First-principles data

According to LDA, a neutral Zn monovacancy (VZn) (site 3 of 3) in Cd₅Zn₃SSe₇ (No. 160) (48-atom cell, from the pure elements) (remark: doubtful: it includes the strain energy of another functional's geometry) has an E_f of 3.5 eV.
According to PBEsol, a neutral Li interstitial (Liᵢ) in FrZnAs (No. 194) (24-atom cell, from the pure elements) has an E_f of 1.2 eV.
According to SevenNet-0 (machine-learned potential), a neutral C interstitial (Cᵢ) in Au₂Cu₂Sn₃Bi (No. 156) (32-atom cell, from the pure elements) has an E_f of 3.4 eV.
At the SG4 level, a neutral Sn monovacancy (VSn) (next to 6 Se) in ZrSn₂SSe₅ (No. 8) (27-atom cell, from the pure elements) (remark: doubtful: it includes the strain energy of another functional's geometry) shows an E_f of 2.8 eV.
According to r²SCAN+rVV10, a neutral Cu-on-Ag antisite in AgCuS (Cmcm) (24-atom cell, from the pure elements) has an E_f of 0.1 eV.
At the HSE06 level, a neutral W vacancy (14-fold site) in Nb3W2Mo (P4mm) (24-atom cell, from the pure elements) (remark: doubtful: it includes the strain energy of another functional's geometry) shows an E_f of 4.4 eV.
At the SevenNet-0 (machine-learned potential) level, a neutral O monovacancy (VO) (next to 4 La) in La₆TaO₁₂ (No. 148) (38-atom cell, from the pure elements) shows an E_f of 1.2 eV.
According to BLYP, a neutral vanadium monovacancy (v_V) (site 1 of 2) in Ta₂WV₃C₆ (No. 12) (24-atom cell, from the pure elements) (remark: doubtful: it includes the strain energy of another functional's geometry) has an E_f of 3.3 eV.
At the LDA level, a neutral native Te interstitial (Teᵢ) in CdHgZn₃Te₅ (No. 1) (30-atom cell, from the pure elements) (remark: doubtful: it includes the strain energy of another functional's geometry) shows an E_f of 1.7 eV.
At the r²SCAN+D3(BJ)-ATM level, a neutral Ga monovacancy (VGa) in GaSb (No. 166) (28-atom cell, Ga-rich) shows an E_f of 2.0 eV.
At the LDA level, a neutral Si antisite on the Ge site (SiGe) (site 2 of 2) in SnSiGe₂ (No. 26) (32-atom cell, from the pure elements) (remark: doubtful: it includes the strain energy of another functional's geometry) shows an E_f of 0.1 eV.
According to PET-OMat-S (machine-learned potential), a neutral Ir monovacancy (VIr) in LiTaIrAl (No. 216) (32-atom cell, from the pure elements) has an E_f of 5.9 eV.
At the r2SCAN level, a neutral Ag monovacancy (VAg) in Mg₄PdAg₂Sn (No. 166) (32-atom cell, from the pure elements) shows an E_f of 0.3 eV.
At the r2SCAN level, a neutral H interstitial (Hᵢ) in Sc₂Te (No. 139) (30-atom cell, Sc-rich) shows an E_f of -0.8 eV.
At the optB88-vdW level, a neutral S-on-Se antisite in Rb4SSe (P4/mmm) (48-atom cell, from the pure elements) (remark: doubtful: it includes the strain energy of another functional's geometry) shows an E_f of -0.1 eV.
According to PBEsol, a neutral native Ba interstitial (Baᵢ) in Ba₄ZnAl (No. 123) (24-atom cell, from the pure elements) (remark: doubtful: a label or description may not fit the structure that was computed) has an E_f of 1.3 eV.
At the optB86b-vdW level, a neutral Ge antisite on the Ni site (GeNi) in Sr₃Ni₄Ge₄ (No. 217) (33-atom cell, from the pure elements) (remark: doubtful: it includes the strain energy of another functional's geometry) shows an E_f of 0.9 eV.
At the PET-OMat-S (machine-learned potential) level, a neutral Pd monovacancy (VPd) in TaPd₂Cu (No. 139) (32-atom cell, from the pure elements) shows an E_f of 2.4 eV.
At the PBEsol level, a neutral Rb monovacancy (VRb) in RbKBrI (No. 123) (32-atom cell, from the pure elements) shows an E_f of 4.6 eV.
According to r2SCAN, a neutral Fe monovacancy (VFe) in Fe₃C (No. 182) (24-atom cell, C-rich) has an E_f of 1.9 eV.
According to optB88-vdW, a neutral Zr monovacancy (VZr) (site 2 of 2) in Zr₂TiSiO₈ (No. 35) (48-atom cell, from the pure elements) (remark: doubtful: it includes the strain energy of another functional's geometry) has an E_f of 15.0 eV.
According to LDA, a neutral Sr monovacancy (VSr) in SrAg₂Si₂ (No. 139) (25-atom cell, from the pure elements) (remark: doubtful: it includes the strain energy of another functional's geometry) has an E_f of 4.7 eV.
According to r2SCAN, a neutral Cr monovacancy (VCr) in TaMo₂CrN₂ (No. 99) (24-atom cell, from the pure elements) has an E_f of 1.2 eV.
According to r2SCAN, a neutral native Sr interstitial (Srᵢ) in SrSn₂Se₃ (No. 164) (24-atom cell, from the pure elements) has an E_f of -1.2 eV.